Computed values

With GGA-PBEsol, we obtain for BaSnO3 (barium stannate) [C2/c] a formation energy of -2.2 eV per atom.

With r2SCAN meta-GGA, we obtain for RhGa4 [P-421c] a formation energy of -0.3 eV per atom.

With r2SCAN meta-GGA, we obtain for Cs6GaBAs4 [C2] a formation energy of -0.6 eV per atom.

With PET-OMat-S (machine-learned potential), we obtain for Sr2Au3Zn4Sn [P-4m2] a formation energy of -0.5 eV per atom.

With GGA-PBEsol, we obtain for Pt9LiAg2 [P-3m1] a formation energy of -0.1 eV per atom.

Calculations on BaY3Ru [Pmma] with BLYP (remark: doubtful: it includes the strain energy of another functional's geometry) yield a formation energy of -0.3 eV per atom.

With GGA-PBEsol, we obtain for Cs2K2NiO4 [Cm] a formation energy of -1.1 eV per atom.

Calculations on PdAu2In3Sn [P-1] with r2SCAN meta-GGA (remark: doubtful: it includes the strain energy of another functional's geometry) yield a formation energy of -0.3 eV per atom.

Calculations on La2Ni [C2/m] with BLYP (remark: doubtful: it includes the strain energy of another functional's geometry) yield a formation energy of -0.2 eV per atom.

Calculations on Mn2Co3Ni3 [P4mm] with PET-OMat-S (machine-learned potential) yield a formation energy of 0.0 eV per atom.

Calculations on Ta5TiC5Si [Cm] with PET-MAD-S 1.6 (machine-learned potential) yield a formation energy of -0.6 eV per atom.

Calculations on Ba2MgBi2 [Ibam] with PET-MAD-S 1.6 (machine-learned potential) yield a formation energy of -1.0 eV per atom.

With r2SCAN meta-GGA, we obtain for MgSc6Ir5 [Immm] a formation energy of -1.0 eV per atom.

With PET-OMat-S (machine-learned potential), we obtain for Sc3Hf2ZrN6 [C2/m] a formation energy of -2.0 eV per atom.

With PET-OMat-S (machine-learned potential), we obtain for La3Rh2NiSn3 [P-62m] a formation energy of -0.8 eV per atom.

With DFT-LDA, we obtain for Ti2Co3Ge [P63/mmc] (remark: doubtful: it includes the strain energy of another functional's geometry) a formation energy of -0.5 eV per atom.

Calculations on CrPt7 [Fm-3m] with GGA-PBEsol yield a formation energy of -0.1 eV per atom.

With r2SCAN meta-GGA, we obtain for AlBi2Se4 [Pbam] a formation energy of -0.5 eV per atom.

With PET-OMat-S+D3(BJ) (machine-learned potential), we obtain for a sheet of W2S3Te [P2/m] (1 layer) a formation energy of -0.6 eV per atom.

Calculations on Sc4SbTe4 [C2/m] with r2SCAN meta-GGA yield a formation energy of -1.4 eV per atom.

Calculations on Sc4GeS3 [I4/mmm] with SOGGA (remark: doubtful: it includes the strain energy of another functional's geometry) yield a formation energy of -1.7 eV per atom.

Calculations on Pb5GeSe6 [P-62m] with optPBE-vdW (remark: doubtful: it includes the strain energy of another functional's geometry) yield a formation energy of -0.4 eV per atom.

With SOGGA11, we obtain for Sr5Pt2Sn [I4/mcm] (remark: doubtful: it includes the strain energy of another functional's geometry) a formation energy of -0.6 eV per atom.

Calculations on ZnCdHgO3 [C2/m] with GGA-PBEsol yield a formation energy of -0.9 eV per atom.